Simulation summary

compound, case, method, remark, lower limit of log10 of the uptake rate on Ru(0001) over that on SiO2 (150 °C), upper limit of log10 of the uptake rate on Ru(0001) over that on SiO2 (150 °C)
bare Ru(0001) vs. a-SiO2 (4.1 OH/nm²), "initial uptake of tetrakis(dimethylamido)titanium after the inhibitor acetic acid (100 Pa; a full layer wherever it stays), precursor at 10 Pa", transition-state theory on rev-vdW-DF2//r2SCAN+rVV10 (no better than guessing on published processes), "this method missed its lab check on sticking probabilities; first steps on ideal surfaces, not a film's selectivity; one patch of a glass that a learned potential made; the limits are for a further step that takes 1 s or no time; the slab has a lower form; this approach missed its lab check on selectivity; uptake on Ru(0001) is rough; uptake on SiO2 is rough", -41.2, -39.9